Computed values

r²SCAN gives O<sub>8</sub>SnTi<sub>3</sub> in Immm, orthorhombic a nearest neighbours (Ti–O) of 1.95 Å and a nearest neighbours (Sn–O) of 2.04 Å. r²SCAN gives WO3 in Cmcm a nearest neighbours (W–O) of 1.77 Å. r²SCAN gives Sr3W2N6 in I4/mmm a nearest neighbours (W–N) of 1.81 Å and a nearest neighbours (Sr–N) of 2.65 Å. r²SCAN gives F<sub>3</sub>Ga in Cmcm, orthorhombic a nearest neighbours (Ga–F) of 1.89 Å. r²SCAN predicts that B<sub>4</sub>S<sub>7</sub>Sn in Pmn2<sub>1</sub>, orthorhombic has a nearest neighbours (B–S) of 1.89 Å and a nearest neighbours (Sn–S) of 2.69 Å. r2SCAN+U predicts that SrFeRuO6 in P312 has a nearest neighbours (Fe–O) of 1.85 Å, a nearest neighbours (Ru–O) of 1.93 Å and a nearest neighbours (Sr–O) of 2.51 Å. r²SCAN gives Al<sub>4</sub>CdP<sub>4</sub>Se in R3m, rhombohedral a nearest neighbours (Al–P) of 2.38 Å, a nearest neighbours (Al–Se) of 2.39 Å and a nearest neighbours (Cd–P) of 2.49 Å. r²SCAN predicts that Nb<sub>2</sub>O<sub>7</sub>Sr<sub>2</sub> in C2/m, monoclinic has a nearest neighbours (Nb–O) of 1.83 Å and a nearest neighbours (Sr–O) of 2.45 Å. r²SCAN predicts that Mg<sub>2</sub>O<sub>6</sub>SbSc in R3, rhombohedral has a nearest neighbours (Sb–O) of 1.97 Å, a nearest neighbours (Mg–O) of 2.03 Å and a nearest neighbours (Sc–O) of 2.05 Å. r²SCAN predicts that MgS2 in Pa-3 has a nearest neighbours (S–S) of 2.09 Å and a nearest neighbours (Mg–S) of 2.59 Å. r²SCAN predicts that Ba<sub>2</sub>Nb<sub>2</sub>O<sub>7</sub> in Cmc2<sub>1</sub>, orthorhombic has a nearest neighbours (Nb–O) of 1.80 Å and a nearest neighbours (Ba–O) of 2.58 Å. r²SCAN predicts that 1212-type Cu<sub>2</sub>O<sub>7</sub>Sr<sub>2</sub>TlY has a nearest neighbours (Cu–O) of 1.90 Å, a nearest neighbours (Tl–O) of 2.08 Å, a nearest neighbours (Y–O) of 2.39 Å and a nearest neighbours (Sr–O) of 2.49 Å. r²SCAN predicts that Mn4P6ON12 in I-43m has a nearest neighbours (P–N) of 1.63 Å and a nearest neighbours (Mn–O) of 2.08 Å. r2SCAN+rVV10 gives F<sub>4</sub>LiO<sub>2</sub>Re in P-42<sub>1</sub>m, tetragonal a nearest neighbours (Re–O) of 1.68 Å, a nearest neighbours (Re–F) of 1.87 Å and a nearest neighbours (Li–F) of 1.97 Å. r²SCAN predicts that Al<sub>2</sub>Mg<sub>2</sub>N<sub>4</sub>Sr in Cm, monoclinic has a nearest neighbours (Al–N) of 1.88 Å, a nearest neighbours (Mg–N) of 2.02 Å and a nearest neighbours (Sr–N) of 2.67 Å. r2SCAN+rVV10 predicts that Bi<sub>2</sub>O<sub>2</sub>Sr<sub>2</sub>Te<sub>3</sub> in C2/m, monoclinic has a nearest neighbours (Bi–O) of 2.12 Å, a nearest neighbours (Sr–O) of 2.47 Å and a nearest neighbours (Bi–Te) of 3.09 Å.